First-principles data

a bilayer of GaSe-type GaInS2 (S-In-Ga-S from the bottom) on PtSe2 midway between AbC AbbA and AbC BccB stacking, sites lettered from the bottom, anions in capitals, strained to a common lattice by HSE06-D3(BJ) on r2SCAN+rVV10 geometries (remark: not checked against measurements; sensitive to the layer spacing, which this method didn't relax) → energy relative to AbC AbbA stacking 31.23 meV per unit cell
monoclinic ZrO2 (P2_1/c), carbon–germanium complex (C_O–Ge_Zr), ground-state configuration in each charge state by DD-r2SCAN (remark: its two charges lie on unlike sites or axes; not checked against measurements) → transition level above valence band (+2/-2) 3.67 eV, pressure coefficient of the transition level's height above the valence band (+2/-2) 6 meV/GPa, pressure coefficient of the transition level's depth below the conduction band (+2/-2) -4 meV/GPa
otherwise H-terminated Si(110), band of the Si-H stretch of SiH bonded to three Si (2 modes per cell) beside the reacting site before the step SiH2Cl2(g) → SiH2Cl* + Cl* (at two bonded surface atoms (bare Si and bare Si)), 1.3 nm² surface cell by PBEsol → mean length of the stretching bonds 1.509 Å
HfO2 (Pca21), vacancy of O next to interstitial H, charge -1, at a 4-fold site of O, C1 symmetry by RPBE at r2SCAN's lattice → mean distance from H to 2 Hf neighbours (for the defect's H) 1.945 Å
wurtzite AlN (P63mc), Y on Al's site next to Y on Al's site, charge -1, spin 1/2, about Cs symmetry, nucleus: Al with 4 N at 1.79 to 1.92 Å, 3.28 Å from the atom with the most spin by PBEsol on HSE06 geometries (remark: the sign means little, as η is near 1) → quadrupole coupling eQVzz/h of ²⁷Al 4.44 MHz
the gas-phase ligand exchange GeH3Cl + AlH3 → GeH4 + AlH2Cl by transition-state theory with Eckart tunneling on ωB97M-V//ωB97X-D3(BJ) (remark: not checked against measurements; overstated, as the saddle lies below the reactants) → log10 of the reaction probability per collision (100 °C, high-pressure limit) -3.6, log10 of the reaction probability per collision (200 °C, high-pressure limit) -3.6, log10 of the reaction probability per collision (300 °C, high-pressure limit) -3.6, log10 of the reaction probability per collision (400 °C, high-pressure limit) -3.6
clean (110) surface of molybdenum, band of the C-H stretch of CH bonded to two C and Co (the lower in wavenumber of 2 such; 2 modes per cell) at the reacting site after the step CoCp(CO)2 → Co(C5H5)(CO)* + CO*, 1.1 nm² surface cell by r2SCAN+rVV10 (remark: the product may have lower forms) → mean length of the stretching bonds 1.085 Å, Cartesian force constant between the bond's two atoms (along the bond) 32.6 eV/Å²
SiOCH3 adsorbed on Si-terminated ZrSi2(021) (c < a < b) by rev-vdW-DF2 (remark: this method missed its lab check) → formation energy (against CH4(g), H2O(g), SiH4(g) and H2(g)) -0.54 eV
cubic Al (Fm-3m), Cu solute atom at the (111) surface, referenced to copper replacing a surface-layer aluminum atom in the middle of the terrace, one solute per 8.5 Å of step, on unreconstructed vicinal (332) with terraces of width 13.1 Å and close-packed B steps exposing triangular microfacets by r2SCAN+rVV10 on rescaled PBEsol geometries (remark: not checked against measurements) → site energy (in place of a step-edge Al atom) -0.15 eV, site energy (in place of a top-layer Al atom at the step's foot) 0.08 eV, site energy (attached to the step as an adatom, with the extra Al atom at the bulk's energy) 0.14 eV, site energy (as an adatom on the terrace, with the extra Al atom at the bulk's energy) 1.14 eV
the gas-phase ligand exchange Rh(hfac)(CO)2 + Al(CH3)2Cl → RhCl(CO)2 + Al(hfac)(CH3)2, hfac: hexafluoroacetylacetonate by PBE0-D3(BJ)//ωB97X-D3(BJ) (remark: not checked against measurements) → reaction enthalpy at 298 K -4.0 kJ/mol
elementary step W(C2H5)Br4* + * → WBr4* + C2H5* on W(110) by harmonic transition-state theory on RPBE//rev-vdW-DF2 (remark: only an estimate, as no saddle converged; a reactant or product has no intact minimum) → log10 of the backward rate constant in s⁻¹ (300 °C, per site at unit coverages) -1.9
tetragonal SrTiO3, ruthenium dopant on a titanium site (Ru_Ti), charge 0, spin 1, about C1 symmetry, nucleus: O with 1 Ti at 1.89 Å, 1 Ru at 2.00 Å and 3 Sr at 2.68 to 2.78 Å, 2.0 Å from the atom with the most spin by r2SCAN on HSE06 geometries (remark: some of the distortion may be the host's own) → quadrupole coupling eQVzz/h of ¹⁷O -3.62 MHz, net spin on the atom (in its Voronoi cell) 0.036 electrons